Compound & Symmetry & Functional & Smallest vertical gap relative to the band gap E$_{g}$, both from DD-r2SCANH [eV] \\
\hline
monoclinic BaIn$_{2}$P$_{2}$ & P2$_{1}$/m, monoclinic & DD-r2SCANH with spin-orbit coupling & 0.02 \\
rhombohedral Zn$_{3}$BeS$_{4}$ & R3m, rhombohedral & DD-r2SCANH with spin-orbit coupling & 0.00 \\
tetragonal ordered Mg$_{0.2}$Cd$_{0.8}$Se & I$\bar{4}$, tetragonal & DD-r2SCANH with spin-orbit coupling & 0.00 \\
chalcopyrite cadmium tin diphosphide & - & DD-r2SCANH with spin-orbit coupling & 0.00 \\